{"compound": "SrScZrN3", "space_group": "Imm2", "method": "r2SCAN", "ρ_calc [g/cc]": 4.89, "E_compound − E_competing phases [meV per atom]": 38, "atomisation energy per atom [eV per atom]": 6.04}
{"compound": "MgFeMoO4", "space_group": "Imm2", "method": "HSE06", "net magnetic moment μ [μB per atom]": 0.0}
{"compound": "HfCo2Bi", "space_group": "P3", "method": "r²SCAN+rVV10", "remark": "the magnetic order is undecided", "highest magnetic moment on any atom [Bohr magnetons]": 1.93, "Js [T]": 0.30, "absolute DOS spin polarization at EF [%]": 34, "lowest energy among non-FM spin configurations, referenced to FM [meV per magnetic atom]": 0.0}
{"compound": "SiSeF8", "space_group": "P3", "method": "r²SCAN+rVV10", "ρ_calc [g/cc]": 2.97, "E_compound − E_competing phases [meV per atom]": -10, "atomisation energy per atom [eV per atom]": 4.09}
{"compound": "NaBaV2O5", "space_group": "P4/mmm", "method": "r2SCAN", "atomic volume [Å³ per atom]": 12}
{"compound": "Rh2CoSb", "space_group": "I4/mmm", "method": "r2SCAN", "magnetic polarization (J = μ_0M) from r2SCAN [T]": 0.44, "magnetic anisotropy field μ₀H_K calculated self-consistently with r²SCAN [T]": 5.2, "upper bound on (BH)_max from self-consistent r2SCAN [kJ/m³]": 39, "κ (magnetic hardness, r2SCAN, self-consistent)": 2.41}
{"compound": "Ti2TcO6", "space_group": "P2/m", "method": "r2SCAN", "ρ_calc [g/cc]": 5.03, "E_compound − E_competing phases [meV per atom]": 13, "atomisation energy per atom [eV per atom]": 6.39, "D(EF) [per eV per atom]": 0.00}
{"compound": "SmAgUO5", "space_group": "R3m", "method": "r2SCAN", "ΔHf [eV per atom]": -2.8}